First-principles data

crystal, symmetry, case, theory, result
ThAl2CaO6, #11, -, DFT-r2SCAN, volume 10.5 A^3/atom
ZnCu4Zr, #216, -, DFT-r2SCAN, ρ_calc 8.39 g/cm3; cohesive energy 3.97 eV per atom; electronic DOS g(EF) 0.179 per eV per atom
RuOsP4, P2/m, (010) surface, r2SCAN+rVV10, surface energy per unit area 2.22 J m⁻²
Sn3O4F4, #13, -, r2SCAN+rVV10, elastic shear modulus 16 GPa; tensile modulus 43 GPa